Simulation summary

[DFT-PBE] ZrTa2Nb3N6 [Amm2], O substituting for N (next to 3 Nb, 2 Ta and 1 Zr), 16.7% O: lattice constant a = 5.642 Å, lattice constant b = 3.006 Å, lattice constant c = 15.59 Å, mean distance from the doped site to its 6 nearest neighbours = 2.282 Å, change in volume per atom = 0.831 %
[SCAN] rock-salt PbSe [Fm-3m], (001) surface, 15.4 Å film: electron affinity = 3.71 eV; vs experiment: PbSe (Fm-3m): electron affinity = 4.2 eV
[DFT (LDA)] zirconium telluride (ZrTe2) [P-3m1], +1% biaxial strain in the (0001) plane: density of states within about 0.4 eV of the Fermi level = 0.335 states/eV per atom
[DFT-r2SCAN] titanium silicide (TiSi) [Cmmm], (010) surface, 12.6 Å slab: surface energy = 1.20 J/m²
[DFT-r2SCAN] Cd5Se4Te [I-4m2], Bi atom occupying a Se lattice site (site 2 of 2), with 25% bismuth (remark: doubtful): net spin moment of the cell = 0.333 μB, largest spin moment on one atom = 0.203 μB
[DFT-PBE] tin germanide (SnGe5) [C2/m], (100) surface, hydrogen-terminated film, 12.5 Å thick: distance between the film's outermost nuclei other than H = 10.65 Å, shortest distance between two atoms other than H = 2.472 Å
[DFT-PBE] Co [Fd-3m], (001) surface, 5.9 Å film (remark: doubtful: it includes the strain energy of another functional's geometry): surface energy = 2.76 J/m²; vs experiment: Co (Fm-3m): mean surface energy = 2.282 J/m² (high temperature, near melting point)
[DFT-PBEsol] wolframite-type ZnWO4(001) surface, 10.0 Å slab: ionization energy = 7.55 eV